First-principles data

At the DFT-PBEsol level, Ta2O5 [Pbam] (+2.4% shear strain between [100] and [010]) shows an E_strain of 0.944 meV atom⁻¹ and a shearing stress (τ) of 0.716 GPa.